DFT results

| Crystal | Symmetry | System | Functional | Remark | Result | expt. |
|---|---|---|---|---|---|---|
| MoSSe | Pnma | sheet, 3 layers | r2SCAN+D3(BJ) | - | mean distance to the closest neighbouring atom 2.440 Å; separation of the outermost nuclei along the surface normal 16.26 Å; average spacing between neighboring layers 6.421 Å | - |
| BiSbSeTe2 | R3m, no. 160 | - | PET-OMAD-S+D3(BJ) (machine-learned potential) | - | V/N 28.9 Å^3/atom | - |
| (11-20)-oriented CsCrS2 surface | R-3m, no. 166 | 3.7 Å thick layer | PBEsol | - | magnetic moment 0.75 μB/atom | - |
| (11-20)-oriented TaSiC2 surface | P63mc, no. 186 | 6.4 Å thick layer | PBE | - | theoretical band gap Eg 0.00 eV | - |
| hexagonal diamond Sn | P63/mmc | (0001) surface, 11.3 Å film, hydrogen-capped | LDA | doubtful | E_vac − EF 4.44 eV | - |
| vanadium tribromide (VBr3) | - | free-standing 2D crystal | r²SCAN | - | max. atomic spin moment ms 2.019 μ_B | - |
| Na3Ag2Cl5 | Immm, no. 71 | point defect v_{Ag}[0], 30-atom supercell, elemental reference states | PBE+D3 | doubtful: it includes the strain energy of another functional's geometry | formation energy 0.93 eV | - |
| iron arsenide sulfide (FeAsS) | P21/c, no. 14 | - | r²SCAN | - | theoretical Eg (direct) 1.088 eV | band gap 0.78 eV |
| ferric niobate (FeNbO4) | Cmmm, no. 65 | - | PBEsol | - | theoretical largest spacing between adjacent energy levels near the Fermi level 0.363 eV; theoretical ε(lowest unoccupied) − ε(highest occupied) 0.363 eV | FeNbO4 (phase not stated): optical gap 2.05 eV (indirect, photoelectrolysis quantum efficiency) |
| Hf2TiSe6 | C2/m, no. 12 | free-standing 2D crystal, 2L | LDA | doubtful | E_vac − EF 5.58 eV | - |
| WMoTe4 | Pmn21 | sheet, 2 layers | PBE+D3(BJ) | - | energy of cleavage 0.60 J/m2 | - |
| (001)-oriented BiGaO3 surface | C2/m, no. 12 | 6.9 Å thick layer | MACE-MPA-0+D3(BJ) (machine-learned potential) | - | γ_surf 0.68 J/m2 | - |